Simulation summary

DFT (LDA) gives the (100) facet of As1 Au1 O4 [I-4, #82] (thickness t = 15.1 Å) an ionisation energy of 8.05 eV. DFT-HSE06 predicts that a neutral v_Ta center in Ta2 V3 W1 [R-3m, #166] (24-atom cell, chemical potentials of the pure elements) (remark: doubtful: it includes the strain energy of another functional's geometry) has a defect formation enthalpy ΔHf of 7.85 eV. DFT-r2SCAN predicts that the (100) facet of La1 Si1 Zn1 [I-4m2, #119] (thickness t = 8.5 Å) has a surface formation energy of 1.32 J/m². AM05 predicts that a Sb_Se center in wurtzite magnesium selenide [P63mc, #186] (substitution level 1/24) has a net magnetic moment of the simulation cell (spin only) of 0.997 μB and a maximum atom-resolved spin moment of 0.256 μB. PET-OMAD-S (machine-learned potential) predicts that a neutral Ge_Pb center in Br6 Ge2 Pb1 [R-3m, #166] (36-atom cell, chemical potentials of the pure elements) (remark: doubtful: it includes the strain energy of another functional's geometry) has a defect formation enthalpy ΔHf of 0.86 eV. DFT-HSE06 gives CoTeBr [R3m] a direction-averaged hole mass mh (harmonic mean) of 0.725 m0. BLYP gives the (10-10) facet of Al1 Co1 Hf1 [P-62m, #189] (thickness t = 11.8 Å) an electronic density of states near the Fermi level (within about 0.2 eV) of 0.837 states/eV per atom. DFT-HSE06 predicts that a neutral Mg_Sn center (site 3 of 3) in La2 Mg1 Pt3 Sn4 [P-4m2, #115] (30-atom host supercell) has an electronic density of states near the Fermi level (within about 0.4 eV) of 0.363 states/eV per atom. optB88-vdW gives a thin (110)-oriented layer of Mn1 Rh1 Zr2 (thickness t ≈ 11 Å) an electronic density of states near the Fermi level (within about 0.2 eV) of 0.786 states/eV per atom, an electron spin polarization in an energy window around EF of -41.90 % and a maximum atom-resolved spin moment of 2.194 μB. DFT-PBEsol predicts that a Mn_Mg center in Ca2 Mg1 Ni2 [C2/m, #12] (substitution level 1/7) has a unit-cell parameter a of 6.900 angstrom, a unit-cell parameter b of 8.748 angstrom, a cell parameter along the c axis of 4.141 angstrom, a mean dopant–neighbour distance over the 4 closest atoms of 2.440 angstrom and a relative variation of the volume per atom of -1.126 %. SevenNet-0 (machine-learned potential) gives Mo6 Ta1 [I4/mmm, #139] (remark: without LO-TO splitting) an ω_max(Γ) of 195 cm⁻¹. HSEsol gives Mg2PbF6 [P-31m] a computed minimum direct band gap of 6.671 eV.